At the r2SCAN+rVV10 level, RhSbBr6 (space group C2) shows an energy above hull of 39 meV/atom, a cohesive energy of 2.76 eV/atom, a density of 4.88 g/cm³ and a formation energy with spin-orbit coupling of -0.567 eV/atom. According to r2SCAN+rVV10, C18H12Dy2O14 (space group P-1) (remark: 4f levels left out) has an energy above hull of 135 meV/atom and a density of 2.64 g/cm³.